Simulation summary

formula	space group	theory	formation energy [eV/atom]
Sc4TiAu5	P4/mmm	r2SCAN	-0.76
Hf10CrSb5	I422	r2SCAN	-0.49
Sr3Au2Ga3	Cmcm	r2SCAN	-0.64
W₂IrB₂	P4/mbm	r2SCAN	-0.31